Calculated properties

the gas-phase protolysis HfCl2F2 + HF → HfClF3 + HCl / transition-state theory with Eckart tunneling on CCSD(T)//ωB97X-D3(BJ) (remark: the same calculation in ωB97M-V missed its lab check on rates; overstated, as the saddle lies below the reactants; its basis overbinds saddles with such heavy atoms, so the barrier is probably too low) / log10 rate constant (cm3 molecule-1 s-1, 100 °C, high-P limit): -12.6 / log10 rate constant (cm3 molecule-1 s-1, 200 °C, high-P limit): -12.6 / log10 rate constant (cm3 molecule-1 s-1, 300 °C, high-P limit): -12.7 / log10 rate constant (cm3 molecule-1 s-1, 400 °C, high-P limit): -12.7
borophosphosilicate glass with three B and two P to 14 Si (modelled as Si28B6P4O75), reaction B-O + H2S → B-SH + H-O of one molecule with one B-O bond, at one 1.37 Å bond picked for a low transition state, with the attacked B bonded to 3 O, and the leaving O to 1 B and 1 Si at an angle of 118° to the bond, in the product / r2SCAN+rVV10 (remark: the glass is a bond-switching model; the attacked bond doesn't fully break) / interatomic distance from the attacked B center to the leaving-group O: 1.66 angstrom / distance between the attacked B and the S of the molecule: 1.92 angstrom / distance between the S of the molecule and the transferred H: 2.79 angstrom / distance between the leaving O and the transferred H: 0.98 angstrom
Cu at the Mo(110)/TaN(0001) coincidence interface with N-terminated WC-type TaN, one solute atom per 1.05 nm², matched at 15:14 surface cells, rotated by 0.4°, TaN strained by 1.4% and -0.7% / PBEsol (remark: the same calculation in r2SCAN missed its lab check; an idealized interface, with no sites tried inside the TaN; the fracture surfaces are metastable) / Rice-Wang change in work of separation per solute atom, solute on the Mo fracture surface (negative if embrittling): -0.97 eV
N at a subsurface interstitial site of W(110), the most weakly bound atom of an adsorbed layer of 10.5 N atoms/nm² (6 per cell), with the others left on the surface, most stable site 2.15 to 4.3 Å deep / rev-vdW-DF2 / lowest of the three vibrational frequencies of N (host atoms fixed): 417 1/cm / median of the three nitrogen vibration frequencies in the rigid-lattice approximation: 433 1/cm / frozen-host frequency of the hardest of the three vibrational modes of the nitrogen atom: 846 1/cm